DFT results

compound & space group & system & theory & remark & ⁷⁵As nuclear quadrupole coupling constant [MHz] & electric field gradient asymmetry parameter & N↑ − N↓ in the atom's Voronoi cell [electrons] & s-orbital spin population in the atom's PAW sphere [electrons] & integrated p spin density inside the atomic PAW sphere [electrons] \\
\hline
zinc-blende gallium(III) arsenide & F$\bar{4}$3m, #216 & gallium-on-arsenic antisite paired with a gallium-on-arsenic antisite, charge 0, spin 1, about Cs symmetry, nucleus: As with 4 Ga at 2.45 to 2.47 Å, 3.98 Å from the atom with the most spin & HSE06 hybrid DFT & the ground state is unsure & -4.51 & 0.87 & 0.050 & 0.002 & 0.029 \\